First-principles data

Formula, Space group, Functional, Direction-averaged hole mass mh (harmonic mean) [m_e], Polycrystalline shear modulus in the Voigt-Reuss-Hill approximation [GPa], Aggregate Young's modulus Y (VRH) [GPa], Poisson's ratio (Hill), Vickers hardness (empirical model) [GPa]
In2AlPAs2, "Cm, #8", LDA, 0.119, 34.49, 88.84, 0.288, 5.207